Simulation summary

* Hf5ZrN2 (space group C2, no. 5): r²SCAN formation energy -1.08 eV per atom
* FeIr2Al4 (space group I4/mmm, no. 139): WC (remark: doubtful: it includes the strain energy of another functional's geometry) formation energy -0.62 eV per atom
* CdZnSe2 (space group P3m1, no. 156): SevenNet-0 (machine-learned potential) formation energy -0.65 eV per atom
* BeCu2GeS4 (space group I-4): PET-OMAD-S+D3(BJ) (machine-learned potential) formation energy -0.62 eV per atom
* CdBeZn2S4 (space group I-42m, no. 121): r²SCAN formation energy -0.98 eV per atom
* C8H6Se2 (space group P21/c, no. 14): r2SCAN+D3(BJ) formation energy 0.10 eV per atom
* Hf4TaSe8Te2 (space group P3m1, no. 156): rev-vdW-DF2 formation energy -1.11 eV per atom
* Sr2Fe2BiAsN (space group Cm): GGA-PBEsol formation energy -0.58 eV per atom
* PbB2O4 (space group Cccm, no. 66): SCAN (remark: doubtful: it includes the strain energy of another functional's geometry) formation energy -2.20 eV per atom [experimental value: PbB2O4 (phase not stated): formation enthalpy = -1550 kJ/mol]
* Ru4IrCoSi2 (space group P-4m2, no. 115): SevenNet-l3i5 (machine-learned potential) (remark: doubtful: it relaxed to a cell whose proportions differ from the given one's by over 8%) formation energy -0.11 eV per atom
* Ti2SiGe (space group Pmmm, no. 47): vdW-DF-cx formation energy -0.55 eV per atom
* Ba2HfFeO6 (space group Fm-3m, no. 225): WC (remark: doubtful: it includes the strain energy of another functional's geometry) formation energy -2.66 eV per atom
* Mg4RuCu3 (space group P4/mmm, no. 123): LDA (remark: doubtful: it includes the strain energy of another functional's geometry) formation energy 0.04 eV per atom
* C13H6Te12 (space group P-1, no. 2): rVV10 formation energy 0.53 eV per atom
* ZrGe (space group P63/mmc, no. 194), NiAs-type input structure: r²SCAN formation energy -0.68 eV per atom
* Pb2CdBeSe4 (space group P3m1, no. 156): optPBE-vdW (remark: doubtful: it includes the strain energy of another functional's geometry) formation energy -0.44 eV per atom